Computed values

With harmonic transition-state theory on RPBE//rev-vdW-DF2, we obtain for the reaction Ru(Me-amd)2(CO)2* → Ru(Me-amd)(CO)2* + Me-amd* on Ru(0001) (Me-amd: N,N'-dimethylacetamidinate) (remark: DFT didn't follow the whole path) a log10 of the forward rate constant in s⁻¹ (200 °C) of 13.0 and a log10 of the reaction probability per collision from the gas (300 °C) of -5.0.
With RPBE on r2SCAN geometries, we obtain for a lattice O atom given an initial recoil energy in disilicon dinitride oxide (sinoite structure, axes c < b < a, bonded to 2 Si, 200-atom cell at 0 K, kicked along [-0.15 1 0.99], 64° from pointing at a bonded neighbour, on a line that passes 0.7 Å from the O atom 3.3 Å ahead, one trajectory after a recoil of 15.7 eV) (remark: not checked against measurements) a potential energy over the perfect crystal's (at the trajectory's highest frame) of 12.06 eV.
Calculations on Ga–O bond cleavage by H3PO4 in the gallium silicate cluster model Ga(OH)2(H2O)-OSi(OH)3 in aqueous solution (3 further explicit waters, etchant at 1 mol/L, a path on which the metal first binds the new group) with ωB97M-V/C-PCM//B3LYP-D4 (remark: this method missed its lab check; includes the metal's uptake of water; the metal may hold too few waters; forms with a further bridge, which can be much lower, were left out) yield a Gibbs energy of the reactant complex relative to the separated reactants (25 °C) of -30.3 kJ/mol, a Gibbs energy of the first intermediate relative to the separated reactants (with the bond whole and a new group other than water on the metal, 25 °C) of 1.3 kJ/mol, a Gibbs energy of the second transition state relative to the separated reactants (H transfer, 25 °C) of 4.7 kJ/mol, a Gibbs energy of the second intermediate relative to the separated reactants (with the bond whole and a new group other than water on the metal, 25 °C) of -37.2 kJ/mol, a Gibbs energy of the third intermediate relative to the separated reactants (with the bond whole and a new group other than water on the metal, 25 °C) of -23.6 kJ/mol and a Gibbs energy of the fourth transition state relative to the separated reactants (Ga-O breaks, 25 °C) of -13.3 kJ/mol.
With RPBE//rev-vdW-DF2, we obtain for the decomposition of Si3H8* into SiH3SiH2SiH2* and H* over Si-terminated C54 TiSi2(111) with N(CH3)2 preadsorbed at 3.7 × 10¹⁴ cm⁻² (1.36 nm² cell) (remark: an adsorbed state may be short-lived; it may split as it lands; the surface itself rearranges; the layer rearranges into a higher form than its reference, and a lower one may exist; the reactant is unbound in this method, so this means little) an activation barrier from the adsorbed reactant of 1.82 eV.
Calculations on the solute In on the (111) surface of Ir [Fm-3m] (unreconstructed, with the B step (close-packed, with a triangular microfacet), on the vicinal (332) surface with terraces 12.5 Å wide, one In per 8.1 Å of step, with In in place of a step-edge Ir atom) with PBEsol (remark: converged only to about 0.04 eV) yield a change in the work function from the clean surface's of -0.17 eV.
Calculations on the reaction AlCl3(py)* + pyridine(g) → AlCl3(py)2* (py = pyridine) at a top Al atom (originally bonded to 3 O) on clean α-Al2O3(0001) (1.37 nm² cell) with HSE06-D3(BJ)//r2SCAN+rVV10 (remark: not checked against measurements; a state may be metastable; crowded by its periodic images) yield a reaction energy of the ligand's uptake of -0.82 eV.
Calculations on a C atom (bonded to 3 F and I) of intact adsorbed CF3I on bare Cu(111) slab (coverage 1.14 per nm²) with PBEsol ΔSCF on r2SCAN+rVV10 geometries (remark: not checked against measurements) yield a core-level C 1s binding-energy shift (relative to C bonded to 3 F and I in gaseous CF3I, after adding the adsorbate-free surface's work function) of -4.34 eV.
With G0W0@r2SCAN + r2SCAN relaxation energies, we obtain for scandium on the aluminum site (Sc(Al)) in α-aluminium trifluoride (remark: less sure for a partly filled d or f shell; the host's gap may be too narrow; not converged with the cell's size; not checked against measurements) a transition level above valence band (0/-1) of 12.11 eV.